Computed values

Task: estimate the r²SCAN result for LiUCo2B8 (Pmc21).
Answer: largest atomic moment 1.34 μB, magnetisation 0.29 T, size of the spin polarisation at Fermi level 9 % and lead of parallel spins over the best other order 13 meV per magnetic atom

Q: What does r²SCAN+rVV10, from the optical spectrum give for SrHf3S6 (C2/m)?
A: The plasma energy of the free electrons is 3.63 eV.

Task: estimate the HSE06 result for RbKHfTaON3 (Pbca).
Answer: calculated least direct gap 3.49 eV

Q: What does AMSET without the carriers' screening of phonons (r²SCAN's bands fitted to HSE06's, with spin-orbit coupling) give for InGaTe2 (R3m) (temperature: 600, bands: hse06, carriers: electrons, doping: 19)?
A: The Seebeck coefficient with 10¹⁹ electrons per cm³ at 600 K by AMSET is -321 μV/K, the peak power factor with electrons at 600 K by AMSET is 25.4 μW/(cm K²), the peak power factor with electrons at 600 K by AMSET along the best axis is 26.0 μW/(cm K²), the ratio of the best axis's peak power factor with electrons at 600 K by AMSET to the worst axis's at that doping is 1.1 and the peak figure of merit with electrons at 600 K for an assumed lattice is 0.92.

Task: estimate the Meep, on r²SCAN with the gap of HSE06 result for La3BiS6 (Pmn21).
Answer: wire-grid extinction ratio at 248 nm 39.1 dB and wire-grid transmittance at 248 nm 42 %

Task: estimate the HSE06+D3 result for CsAsS (C2/m).
Answer: volume 33.4 Å³ per atom

Q: What does r²SCAN+rVV10 give for Sc2Se2S (R-3m)?
A: The density is 4.06 g/cm³, the energy above competing phases is 76 meV/atom and the cohesive energy is 5.36 eV/atom.

Task: estimate the HSE06, intrinsic part, bands filled at 300 K result for Li2PbSnBi4Sb2 (R3m).
Answer: spin Hall conductivity in HSE06 316 ħ/e S/cm and spin Hall conductivity in HSE06 with the spin along its own flow 224 ħ/e S/cm

Q: What does r²SCAN give for Ca3Rh (C2/m)?
A: The phonon-limited resistivity at 300 K is 19.5 μΩ cm.

Q: What does r²SCAN give for Mg2BeB2C (P-6m2)?
A: The bulk modulus is 144 GPa.

Q: What does r²SCAN give for LiMgB4 (P6/mmm)?
A: The bulk modulus is 121 GPa.

Q: What does HSE06 give for SrZnSn2O6 (R3)?
A: The calculated least direct gap is 3.61 eV, the calculated band gap with spin-orbit coupling is 3.48 eV, the density is 6.27 g/cm³ and the energy above competing phases is 78 meV/atom.

Q: What does r²SCAN+D4 give for a SbSiTe3(0001) slab (R-3)?
A: The ionization energy is 4.95 eV.

Q: What does r²SCAN give for the (0001) surface of ilmenite-type ZnTiO3 (R-3)?
A: The surface energy is 0.73 J/m².

Q: What does perturbation theory (r²SCAN) give for ScNiAs (F-43m) (temperature: 300, bands: hse06, carriers: holes, doping: 19)?
A: The electronic permittivity, as AMSET was given it is 16.0.

Q: What does HSE06 give for LiIn4AlSe3S5 (R3m)?
A: The calculated band gap is 1.42 eV.

Q: What does r²SCAN+rVV10 give for TlV3O9 (C2/m)?
A: The bulk modulus is 96 GPa.

Task: estimate the r²SCAN+rVV10 result for KHg2NbMo2Te3Se3 (Cm).
Answer: volume 25.1 Å³ per atom

As measured, Rb2O (Fm-3m) has a formation enthalpy of -1.17 eV/atom (298 K).
Q: What does optB86b-vdW give for Rb2O (P-3m1)?
A: The formation energy is -1.05 eV per atom.

Q: What does harmonic phonons in HSE06 (as a correction to r²SCAN's) give for SrCd3O4 (P2/c)?
A: The mean phonon frequency by HSE06 is 228 cm⁻¹, the zero-point energy by HSE06 is 42.4 meV per atom, the lowest phonon among the waves that double the cell (negative if imaginary) by HSE06 is 57 cm⁻¹, the top of the phonon spectrum by HSE06 is 487 cm⁻¹, the root-mean-square displacement of Sr along one axis at 0 K by HSE06 is 0.0379 Å and the mean force constant of Sr by HSE06 is 144 N/m.

Q: What does r²SCAN give for Zr2CoNiGeSb (R3m)?
A: The density is 7.73 g/cm³, the energy above competing phases is 14 meV/atom and the cohesive energy is 5.33 eV/atom.

Experimentally, K2NaInP2 (phase not stated) has a density of 2.813 g/cm³ (orthorhombic, X-ray density).
Q: What does r²SCAN+rVV10 give for K2NaInP2 (Ibam)?
A: The density is 2.87 g/cm³, the energy above competing phases is 5 meV/atom and the cohesive energy is 2.71 eV/atom.

Q: What does r²SCAN give for TmCoH3 (Cmcm) (remark: 4f moments left out)?
A: The magnetic moment is 0.00 μB per atom.

Q: What does r²SCAN give for an YMgScS4(001) slab (Imma)?
A: The ionization energy is 6.16 eV.